Simulation summary

SnSSe (P3m1), sheet, 1 layer
functional: rev-vdW-DF2
remark: doubtful
ionization potential (IP): 6.45 eV